- O3-sodium titanium disulfide: HSE06 (remark: doubtful: it includes the strain energy of another functional's geometry) formation energy -1.47 eV atom⁻¹
- Ba2SrLu2O5Te (I4/mmm): r2SCAN formation energy -3.22 eV atom⁻¹
- Y4Ni3PdSi2 (Cm): r2SCAN formation energy -0.73 eV atom⁻¹
- orthogersdorffite (nickel arsenic sulfide): r2SCAN+rVV10 (remark: doubtful: it includes the strain energy of another functional's geometry) formation energy -0.44 eV atom⁻¹
- trigonal Mo3MnGa2C2 (P3m1): HSE06 (remark: doubtful: it includes the strain energy of another functional's geometry) formation energy -0.08 eV atom⁻¹
- Mg4GaSn5 (P4/mmm): r2SCAN formation energy -0.01 eV atom⁻¹
- monoclinic Li4Ba2SrCaBi4 (C2/m): PBEsol formation energy -0.87 eV atom⁻¹
- orthorhombic Ti2Ni3 (Cmcm): HSE06 formation energy -0.40 eV atom⁻¹
- monoclinic BaScTe3 (C2/m): PBEsol formation energy -1.24 eV atom⁻¹
- orthorhombic Zr2CrTi2Mn (Cmcm): BLYP (remark: doubtful: it includes the strain energy of another functional's geometry) formation energy -0.04 eV atom⁻¹
- tetragonal Mn3Ni2 (P4/mmm): r2SCAN formation energy -0.20 eV atom⁻¹
- rhombohedral ordered PbS0.2Te0.8 (R-3m): HSE06 formation energy -0.48 eV atom⁻¹